Calculated properties

Compound  Symmetry  Functional  Density [g/cc]  Mean distance to the closest neighbouring atom [Å]  Cell length a [Å]  c-axis length [Å]  Average distance from the Pb site to its 4 nearest neighbors [Å]
PbGe9  I-4m2  DFT (r2SCAN)  5.836  2.496  4.096  29.20  2.667